Computed values

r²SCAN predicts that YInN$_{2}$ [P2$_{1}$/m, No. 11] (+1.5% biaxial strain in the (010) plane) has an atomic volume of 14.0 Å^3/atom.